Simulation summary

[SevenNet-0 (machine-learned potential)] hexagonal Cu1 Sb3 Sr2 Zn2 [#194], neutral interstitial zinc (Znᵢ), 48-atom supercell, elemental reference states: energy of formation = 1.0 eV
[SevenNet-0 (machine-learned potential)] tetragonal Bi2 Ca1 Mg1 Rb2 [#115], neutral calcium-on-magnesium antisite (Ca_{Mg}), 24-atom supercell, elemental reference states: energy of formation = -0.5 eV
[MACE-MPA-0 (machine-learned potential)] HfZr2Pd4As4 [P1], neutral As-on-Zr antisite (15-fold site), 33-atom cell, from the pure elements: energy of formation = 3.1 eV
[GGA-PBEsol] rhombohedral Cd1 Mg1 O7 Zn5 [#160], neutral oxygen vacancy (V_{O}) (site 2 of 7), 42-atom supercell, elemental reference states: energy of formation = 3.8 eV
[GGA-PBEsol] trigonal Cr2 Mo1 N4 Nb1 [#156], neutral chromium vacancy (V_{Cr}) (site 2 of 2), 32-atom supercell, elemental reference states: energy of formation = 1.0 eV
[PET-OMat-S+D3(BJ) (machine-learned potential)] cubic Br6 Cs2 Hg1 Sn1 [#225], neutral interstitial tin (Snᵢ), 40-atom supercell, elemental reference states: energy of formation = 1.2 eV
[r²SCAN] VTiTaO6 [P42nm], neutral V-on-Ti antisite, 36-atom cell, from the pure elements: energy of formation = 2.2 eV
[GGA-PBEsol] rhombohedral C1 N4 Nb1 Ti4 [#166], neutral titanium vacancy (V_{Ti}) (next to 6 N), 40-atom supercell, elemental reference states: energy of formation = 3.8 eV
[r²SCAN] Ti2MoAl [P4/mmm], neutral Al-on-Ti antisite, 32-atom cell, from the pure elements: energy of formation = 0.4 eV
[rMS-RPBEl] tetragonal Ga1 Mg1 Pt2 [#139], neutral gallium vacancy (V_{Ga}), 32-atom supercell, elemental reference states (remark: doubtful: it includes the strain energy of another functional's geometry): energy of formation = 1.5 eV
[r2SCAN+D3(BJ)-ATM] monoclinic Ga2 Ge1 O8 Sc2 [#12], neutral germanium-on-gallium antisite (Ge_{Ga}), 26-atom supercell, elemental reference states: energy of formation = 2.9 eV
[HSE] BaAlBO3F2 [P63/m], neutral O vacancy, 48-atom cell, from the pure elements (remark: doubtful: it includes the strain energy of another functional's geometry): energy of formation = 6.3 eV
[r²SCAN] hexagonal N5 Ta1 W4 [#187], neutral tantalum-on-tungsten antisite (Ta_{W}) (site 2 of 2), 40-atom supercell, elemental reference states: energy of formation = -2.4 eV
[HSE] tetragonal ordered AlP₀.₈Sb₀.₂ [#82], neutral interstitial phosphorus (Pᵢ), 40-atom supercell, elemental reference states: energy of formation = 3.1 eV
[r2SCAN+rVV10] tetragonal Ir1 Ta1 Zn2 [#119], neutral zinc vacancy (V_{Zn}) (site 2 of 2), 32-atom supercell, elemental reference states: energy of formation = 0.7 eV
[r²SCAN] MnPd14Ag [P4/mmm], neutral Pd vacancy (site 3 of 5), 32-atom cell, from the pure elements: energy of formation = 1.4 eV